Simulation summary

alpha-quartz SiO2 (space group P3221), Sn on Si's site next to interstitial Cu, in its lowest form at each charge | HSE06 (remark: not checked against measurements) | ΔV_rel (q = +1, EF = EV): 23.1 Å3 | relaxation volume in charge state +1 with the Fermi level at the conduction band minimum: 39.9 Å3 | rate of change of the formation energy with equibiaxial tensile strain in (001), charge +1, Fermi level at the top of the valence band: -101 meV/% | strain derivative of the defect formation energy for uniaxial stress along [100] (tensile strain positive), charge state +1, EF at the VBM, minimum over defect orientations: -85 meV/% | formation energy change per unit tensile strain under [100] uniaxial stress, highest value over orientations, q = +1, EF at the valence band maximum: -4 meV/%